Calculated properties

Compound  Case  Theory  Remark  Result
InP(110)-supported In_2 cluster (bare support)  most favorable adsorption geometry found, cluster unreacted with the surface  HSE06+D3(BJ)//r²SCAN+rVV10  the same calculation in r2SCAN+rVV10 missed its lab check; the flat form isn't level  energy gain per atom on clustering of isolated adatoms (positive if clustering is favourable) 0.13 eV; ΔE for detaching one adatom to infinite separation on the surface 0.25 eV; energy released per atom on forming the adsorbed cluster from free gas-phase atoms (positive if exothermic) 2.24 eV
3-atom Rh cluster on clean Ge(100), p(2×2) asymmetric-dimer reconstruction  lowest-energy motif found, surface reactions not excluded  DFT-PBEsol  the same calculation in r2SCAN+rVV10 missed its lab check; an atom lies within the surface; the lowest form lies wholly beneath the top layer; it reacts with the surface, and a lower structure may well be missing  energy gain per atom on clustering of isolated adatoms (positive if clustering is favourable) -0.46 eV; formation energy per atom relative to the bulk metal -0.16 eV
a 6-atom Co cluster on bare cubic TaN(100), distorted  lowest form found, unreacted with the surface  DFT-PBEsol  the same calculation in r2SCAN+rVV10 missed its lab check; the intact adatom is only metastable; a soft, vacancy-free slab, unlike the real crystal; the flat form isn't level  energy gain per atom on clustering of isolated adatoms (positive if clustering is favourable) 0.75 eV
Ta_6 cluster on monolayer MoTe2  most favorable adsorption geometry found, cluster unreacted with the surface  DFT-PBEsol  the same calculation in r2SCAN+rVV10 missed its lab check; rests on an intact structure that is metastable against reacting with the surface; the program warned about an electronic state  energy gain per atom on clustering of isolated adatoms (positive if clustering is favourable) 3.46 eV; ΔE for detaching one adatom to infinite separation on the surface 4.72 eV; fragmentation energy, N → 3 + 3 atoms, both fragments adsorbed 6.02 eV
2-atom rhodium nucleus on the clean monoclinic WO3(001) surface  most favorable adsorption geometry found, cluster unreacted with the surface  r²SCAN+rVV10  this method missed its lab check  energy gain per atom on clustering of isolated adatoms (positive if clustering is favourable) -0.17 eV; ΔE for detaching one adatom to infinite separation on the surface -0.34 eV; formation energy per atom relative to the bulk metal 2.47 eV; energy released per atom on forming the adsorbed cluster from free gas-phase atoms (positive if exothermic) 3.32 eV
3-atom Zn cluster on α-cristobalite SiO2(101) at 4.9 F nm⁻²  most favorable adsorption geometry found, cluster unreacted with the surface  rev-vdW-DF2  the same calculation in r2SCAN+rVV10 missed its lab check; the flat form isn't level  energy gain per atom on clustering of isolated adatoms (positive if clustering is favourable) 0.03 eV; ΔE for detaching one adatom to infinite separation on the surface 0.08 eV; formation energy per atom relative to the bulk metal 0.96 eV; energy released per atom on forming the adsorbed cluster from free gas-phase atoms (positive if exothermic) 0.14 eV
3-atom indium cluster supported on bare β-Si3N4(0001)  most favorable adsorption geometry found, cluster unreacted with the surface  rev-vdW-DF2  the same calculation in r2SCAN+rVV10 missed its lab check; the surface is metastable, as it has a lower form  energy gain per atom on clustering of isolated adatoms (positive if clustering is favourable) 0.03 eV; ΔE for detaching one adatom to infinite separation on the surface -0.46 eV; energy released per atom on forming the adsorbed cluster from free gas-phase atoms (positive if exothermic) 2.92 eV
5-atom Fe cluster on clean Si(100), p(2×2) asymmetric-dimer reconstruction  most favorable adsorption geometry found, cluster unreacted with the surface  DFT-PBEsol  the same calculation in r2SCAN+rVV10 missed its lab check; an atom lies within the surface; includes the cost of raising sunken adatoms to the surface; the intact adatom is only metastable; rests on an intact structure that is metastable against reacting with the surface; the flat form isn't level  energy gain per atom on clustering of isolated adatoms (positive if clustering is favourable) 0.03 eV
adsorbed Pd2 cluster on fully H-capped 4H-SiC(0001) (one Si–H bond per top-layer Si)  lowest-energy motif found, surface reactions not excluded  r²SCAN+rVV10  this method missed its lab check; it reacts with the surface, and a lower structure may well be missing  energy gain per atom on clustering of isolated adatoms (positive if clustering is favourable) 0.52 eV; energy released per atom on forming the adsorbed cluster from free gas-phase atoms (positive if exothermic) 3.24 eV
6-atom palladium cluster on oxygen-covered W(110) (1/2 monolayer, three-fold hollows, 2×1)  most favorable adsorption geometry found, cluster unreacted with the surface  DFT-PBEsol  the same calculation in r2SCAN+rVV10 missed its lab check; a larger cell may hold a lower, longer shape; the flat form isn't level  energy gain per atom on clustering of isolated adatoms (positive if clustering is favourable) -0.22 eV; formation energy per atom relative to the bulk metal 0.46 eV; energy released per atom on forming the adsorbed cluster from free gas-phase atoms (positive if exothermic) 3.98 eV